First-principles data

* Zr<sub>2</sub>TiSnN<sub>4</sub>Cl<sub>4</sub> (Fmm2, No. 42), sheet, 3-layer: DFT-LDA (remark: doubtful) valence band maximum below the vacuum level 6.83 eV
* orthorhombic cadmium stannate (010), 14.9 Å thick layer: GGA-PBEsol valence band maximum below the vacuum level 5.92 eV
* silica (110) (I-4, No. 82), 6.2 Å thick layer: DFT-LDA valence band maximum below the vacuum level 8.17 eV; vs experimental value: SiO2 (amorphous): ionisation energy = 9.4 eV
* CSi3 (P3m1), (11-20) surface, 3.4 Å film: GGA-PBE valence band maximum below the vacuum level 4.60 eV
* zinc silicon nitride (11-20) (P3m1, No. 156), 4.6 Å thick layer: revPBE+D3(BJ) valence band maximum below the vacuum level 5.44 eV
* BiSb<sub>3</sub>Te<sub>6</sub> (Pm, No. 6), sheet, 2-layer: r2SCAN+D4 valence band maximum below the vacuum level 4.79 eV
* InGaPSb (11-20) (P3m1, No. 156), 8.4 Å thick layer: GGA-PBEsol valence band maximum below the vacuum level 5.00 eV
* anti-Ruddlesden-Popper Ca<sub>4</sub>P<sub>2</sub>O (100), 11.3 Å thick layer: PBE+D3(BJ) valence band maximum below the vacuum level 2.85 eV
* ilmenite-type ZnTiO3 (R-3), (0001) surface, 18.8 Å film: GGA-PBE valence band maximum below the vacuum level 6.35 eV
* SnGeO4 (P21/c), (010) surface, 4.6 Å film: revPBE valence band maximum below the vacuum level 7.82 eV
* Bi<sub>5</sub>SbTe<sub>9</sub>, sheet: r2SCAN+D4 valence band maximum below the vacuum level 5.43 eV
* HZO (001) (P2<sub>1</sub>/c, No. 14), 10.7 Å thick layer: HSE06@PBE valence band maximum below the vacuum level 7.74 eV